Computed values

When Rb2K2HgP2 (R-3m) is calculated with r2SCAN, the m_h* (harmonic average over directions) is 2.040 m₀, the G_Hill is 8.38 GPa, the Hill-averaged Young's modulus is 21.56 GPa, the elastic modulus C11 is 29.37 GPa and the elastic modulus C12 is 11.58 GPa.
We ran HSE06 on NaLuAg2Cl6 (R3) (at 6 GPa) (remark: doubtful) and found that its m_h* (harmonic average over directions) is 3.053 m₀.
We ran PBEsol on Cu2ZnTiS2Se2 (P1) (remark: doubtful) and found that its m_h* (harmonic average over directions) is 0.700 m₀.
When COTe (R3m) (+2% strain along the [11-20] axis, no transverse cell relaxation) is calculated with TASK (remark: doubtful), the m_h* (harmonic average over directions) is 2.206 m₀.